First-principles data

amorphous In-Ga-Zn oxide (In:Ga:Zn = 1:1:4), Zn atom (bonded to 4 O; 3.75 Å from the defect) at interstitial H (charge +1; as a hydroxyl; nearest metals Ga at 2.4 Å, Zn at 2.6 Å, In at 2.6 Å, Ga at 3.1 Å and Ga at 3.5 Å)
functional: r2SCAN
remark: such values missed their lab check; a learned potential made the glass
zinc-67 quadrupolar coupling C_Q: -19.8 MHz
quadrupole asymmetry parameter η: 0.34

gaseous BMe(NEt2)⁻, singlet, anion of: (diethylamido)(methyl)boron
functional: ωB97X-D3(BJ)
remark: more diffuse functions might bind the anion more; the ion is at best metastable
charge on the B atom from Hirshfeld population analysis (HPA): -0.39 e
Hirshfeld charge of the methyl ligand: -0.28 e
Hirshfeld partial charge on the diethylamino group: -0.33 e

Al3 Ti1 (space group #139), Ru<sub>Al</sub>, 4d Wyckoff site of Al, TiAl3 structure type, Pearson symbol tI8
functional: RPBE + defect scattering theory
remark: not checked against measurements
orientationally averaged specific residual resistivity (dilute limit): 46.4 μΩ cm per at.%

gaseous Zn(NHtBu), name: (tert-butylamido)zinc
functional: binary-encounter-Bethe (BEB) theory on Hartree-Fock orbitals with an ωB97M-V threshold
remark: not checked against measurements
electron-impact total ionization cross section (TICS) at 50 eV: 15.0 Å²
electron-impact total ionization cross section (TICS) at 70 eV: 15.9 Å²
electron-impact total ionization cross section (TICS) at 100 eV: 15.6 Å²
electron-impact total ionization cross section (TICS) at 200 eV: 12.7 Å²
electron-impact total ionization cross section (TICS) at 500 eV: 7.72 Å²
electron-impact total ionization cross section (TICS) at 1000 eV: 4.79 Å²

Pd_Pt defect in a free-standing 1T-PtSe<sub>2</sub> monolayer
functional: dielectric-dependent range-separated hybrid r2SCAN
equilibrium charge state at midgap: 0.00 e
highest stable charge state: 0.00 e
most negative stable charge state: -1 e

diamond cubic Si (space group Fd-3m), interstitial H
functional: r2SCAN with HSE06 band edges
remark: a further charge may be stable
maximum stable charge state: 1 e
lowest stable charge state: -1 e

Mo(321) with adsorbed CH<sub>2</sub>C(O)CHC(CH)O
functional: r2SCAN+rVV10//rev-vdW-DF2
remark: the same calculation in rev-vdW-DF2 missed its lab check
formation energy referenced to gas-phase CH<sub>4</sub>, H<sub>2</sub>O and H<sub>2</sub>: 2.84 eV

gas-phase reaction ZnCl<sub>2</sub> + HI → ZnClI + HCl
functional: transition-state theory with Eckart tunneling on PW6B95-D3(BJ)//ωB97X-D3(BJ)
remark: the same calculation in ωB97M-V missed its lab check on rates
log10 k at 100 °C (high-pressure limit, k in cm³ molecule⁻¹ s⁻¹): -12.1
log10 k at 200 °C (high-pressure limit, k in cm³ molecule⁻¹ s⁻¹): -12.0
log10 k at 300 °C (high-pressure limit, k in cm³ molecule⁻¹ s⁻¹): -12.0
log10 k at 400 °C (high-pressure limit, k in cm³ molecule⁻¹ s⁻¹): -11.9

AlN(0001) covered by 3/4 ML OH + 1/4 ML H<sub>2</sub>O at Al atop sites, band of the bend of OH bonded to Al (mixed with the torsion of OH2 bonded to Al; the higher in wavenumber of 2 such; 5 modes per cell), 1.0 nm² per periodic cell
functional: r2SCAN+rVV10
remark: the slab has an unscreened polarization field; noisy force constants
minimum harmonic wavenumber among the band's modes: 883 cm-1
ν̃_harm of the band's highest-wavenumber component: 941 cm-1

the gas-phase dissociative electron attachment e⁻ + SiH2FI → SiH2I⁻ + F
functional: B2GP-PLYP-D3(BJ)//ωB97X-D3(BJ)
remark: not checked against measurements
reaction threshold energy from thermochemistry at 0 K: 4.29 eV

In-Zn-O in the amorphous phase (In:Zn at. ratio 1:1), metal with a share of the trapped electrons at an O vacancy (charge 0)
functional: HSE06 ΔSCF on r2SCAN geometries
remark: not checked against measurements; a learned potential made the glass; some sites may ionize in a larger cell; some sites aren't minima in HSE06; some sites include a lasting rearrangement of the glass
site-averaged In 3d CLS in 5-fold oxygen coordination (4 sites, site BE minus mean In BE in the defect-free film): -0.26 eV
mean Zn 2p core-level binding-energy shift over 8 Zn sites (relative to the Zn mean in the defect-free film): 0.11 eV
Zn 2p BE shift vs. the defect-free film's Zn mean (lowest of 8 Zn sites): -0.23 eV
shift in Zn 2p core-electron binding energy (ΔCEBE) from the Zn average of the film without defects, maximum of 8 zinc sites: 0.50 eV
site-to-site variation (1σ) in the Zn 2p core-level shift across the 8 sites where the atom in question is Zn: 0.27 eV

ScPd (space group Pm-3m), r2SCAN structure
functional: PBEsol
v<sub>F</sub> (Fermi-surface average): 6.80 ×10⁵ m/s